Calculations on trigonal Hf2SnS3Se3 (P3m1) (+1.5% biaxial strain in the (0001) plane) with vdW-DF-C09 yield an energy relative to the unstrained structure of 4.796 meV per atom and an average in-plane stress (tensile positive) of 2.180 GPa.

With DFT-PBEsol, we obtain for ZnSe (+2.25% uniaxial strain along [110]) an energy relative to the unstrained structure of 2.691 meV per atom and an applied uniaxial stress (σ > 0 for tension) of 1.705 GPa.

With GFN1-xTB (tight binding), we obtain for B31 NiSi (-1% uniaxial strain along [100]) (remark: doubtful: it relaxed to a cell whose proportions differ from the given one's by over 8%) an energy relative to the unstrained structure of 0.613 meV per atom and an applied uniaxial stress (σ > 0 for tension) of -0.719 GPa.

With r2SCAN+D3(BJ)-ATM, we obtain for tetragonal Fr5CuO2Te (P4/mmm) (-3% biaxial strain in the (110) plane, other dimensions held) an energy relative to the unstrained structure of 11.45 meV per atom and an average in-plane stress (tensile positive) of -1.675 GPa.

With DFT-r2SCAN, we obtain for tetragonal Cs2PdH4 (P42/mnm) (+3.6% uniaxial strain along [001]) an energy relative to the unstrained structure of 1.237 meV per atom and an applied uniaxial stress (σ > 0 for tension) of 0.456 GPa.

With DFT-PBEsol, we obtain for cubic MgTe (F-43m) (-3.6% uniaxial strain along [001]) an energy relative to the unstrained structure of 2.475 meV per atom and an applied uniaxial stress (σ > 0 for tension) of -0.617 GPa.

With DFT-PBEsol, we obtain for alpha-V2O5 (+1% biaxial strain in the (001) plane, other dimensions held) an energy relative to the unstrained structure of 2.652 meV per atom and an average in-plane stress (tensile positive) of 3.298 GPa.

With PET-MAD-S 1.6 (machine-learned potential), we obtain for tetragonal AlBAs2 (P-4m2) (+1.5% biaxial strain in the (001) plane, other dimensions held) an energy relative to the unstrained structure of 5.218 meV per atom and an average in-plane stress (tensile positive) of 2.985 GPa.

Calculations on lonsdaleite-type Sn (-1% biaxial strain in the (0001) plane) with MACE-MPA-0 (machine-learned potential) yield an energy relative to the unstrained structure of 1.615 meV per atom and an average in-plane stress (tensile positive) of -0.738 GPa.

Calculations on trigonal Cs3NaMoWO8 (P3m1) (+1% biaxial strain in the (0001) plane, other dimensions held) with DFT-r2SCAN yield an energy relative to the unstrained structure of 0.841 meV per atom and an average in-plane stress (tensile positive) of 0.640 GPa.

With DFT-PBEsol, we obtain for spinel Mg2GeO4 (+2% biaxial strain in the (001) plane) an energy relative to the unstrained structure of 7.035 meV per atom and an average in-plane stress (tensile positive) of 5.421 GPa.

With PET-OMat-S+D3(BJ) (machine-learned potential), we obtain for trigonal K2ThBr6 (P-31m) (+2% uniaxial strain along [11-20], other dimensions held) an energy relative to the unstrained structure of 0.905 meV per atom and an applied uniaxial stress (σ > 0 for tension) of 0.365 GPa.

With MACE-MPA-0+D3(BJ) (machine-learned potential), we obtain for orthorhombic InGa3AsBi3 (Amm2) (+1% biaxial strain in the (001) plane) an energy relative to the unstrained structure of 0.866 meV per atom and an average in-plane stress (tensile positive) of 0.448 GPa.

With vdW-DF-cx, we obtain for zinc-blende CdS (-2% uniaxial strain along [001]) an energy relative to the unstrained structure of 0.764 meV per atom and an applied uniaxial stress (σ > 0 for tension) of -0.486 GPa.

Calculations on 3R-WS2 (R3m) (+1.5% biaxial strain in the (0001) plane) with r2SCAN+D3(BJ) yield an energy relative to the unstrained structure of 7.505 meV per atom and an average in-plane stress (tensile positive) of 4.451 GPa.

With PET-OMat-S (machine-learned potential), we obtain for orthorhombic CuCrO2 (Cmcm) (+3% uniaxial strain along [100], other dimensions held) (remark: doubtful) an energy relative to the unstrained structure of 6.729 meV per atom and an applied uniaxial stress (σ > 0 for tension) of 6.357 GPa.

Calculations on LaH2I (R-3m) (+1.5% shear strain between [11-20] and [1-100]) with r2SCAN+D3(BJ) yield an energy relative to the unstrained structure of 0.544 meV per atom and a stress in shear of 0.560 GPa.

Calculations on Ruddlesden-Popper K3Zn2F7 (+2.4% biaxial strain in the (100) plane) with DFT-r2SCAN yield an energy relative to the unstrained structure of 5.833 meV per atom and an average in-plane stress (tensile positive) of 2.554 GPa.

With DFT-PBEsol, we obtain for tetragonal HfO2 (+4.5% uniaxial strain along [001]) an energy relative to the unstrained structure of 18.10 meV per atom and an applied uniaxial stress (σ > 0 for tension) of 11.37 GPa.

Calculations on tetragonal CuAuSn (I4/mmm) (+4.5% uniaxial strain along [110]) with MS0 (remark: doubtful) yield an energy relative to the unstrained structure of 8.135 meV per atom.

Calculations on rhombohedral LaFeO3 (-3% uniaxial strain along [0001], other dimensions held) with DFT-PBEsol (remark: doubtful) yield an energy relative to the unstrained structure of 8.950 meV per atom and an applied uniaxial stress (σ > 0 for tension) of -9.025 GPa.

Calculations on AlGe2Sb (I-42d) (-0.8% biaxial strain in the (001) plane) with CHGNet 0.3.0 (machine-learned potential) (remark: doubtful: it relaxed to a cell whose proportions differ from the given one's by over 8%) yield an energy relative to the unstrained structure of 0.352 meV per atom and an average in-plane stress (tensile positive) of -0.309 GPa.

With rigid-ion Morse (force field), we obtain for orthorhombic perovskite BaTiO3 (+1.5% shear strain between [001] and [010]) (remark: doubtful) an energy relative to the unstrained structure of 0.435 meV per atom and a stress in shear of 0.727 GPa.

With MACE-MPA-0 (machine-learned potential), we obtain for orthorhombic MnTe (Cmc21) (+0.8% uniaxial strain along [100]) (remark: doubtful) an energy relative to the unstrained structure of 0.203 meV per atom and an applied uniaxial stress (σ > 0 for tension) of 0.245 GPa.

With PET-OMAD-S+D3(BJ) (machine-learned potential), we obtain for tetragonal Mg2SSe (I-42d) (-2% biaxial strain in the (001) plane) an energy relative to the unstrained structure of 2.324 meV per atom and an average in-plane stress (tensile positive) of -0.832 GPa.

Calculations on monoclinic BaMgB2O5 (C2) (+1% biaxial strain in the (100) plane, other dimensions held) with DFT-PBEsol yield an energy relative to the unstrained structure of 1.073 meV per atom and an average in-plane stress (tensile positive) of 1.299 GPa.

With DFT-PBEsol, we obtain for monoclinic Sr2ScNbO6 (C2/m) (+2.4% shear strain between [001] and [010]) an energy relative to the unstrained structure of 0.900 meV per atom and a stress in shear of 1.054 GPa.

Calculations on Sr3V2O8 (R-3m) (-3% biaxial strain in the (10-10) plane) with r2SCAN+SOC yield an energy relative to the unstrained structure of 15.92 meV per atom and an average in-plane stress (tensile positive) of -6.246 GPa.

Calculations on 2H-WSe2 (P63/mmc) (+1.5% shear strain between [11-20] and [0001]) with optB88-vdW yield an energy relative to the unstrained structure of 0.204 meV per atom and a stress in shear of 0.206 GPa.

Calculations on trigonal RaMgPH (P3m1) (+1% biaxial strain in the (0001) plane) with r2SCAN+D3(BJ) yield an energy relative to the unstrained structure of 1.582 meV per atom and an average in-plane stress (tensile positive) of 1.120 GPa.

With LDA+U, we obtain for 3R-CuInO2 (+3.6% shear strain between [0001] and [1-100]) an energy relative to the unstrained structure of 0.830 meV per atom and a stress in shear of 0.555 GPa.

With r2SCAN+D4, we obtain for tetragonal NaCuC2 (P4/mmm) (+0.5% uniaxial strain along [100]) an energy relative to the unstrained structure of 0.055 meV per atom and an applied uniaxial stress (σ > 0 for tension) of 0.210 GPa.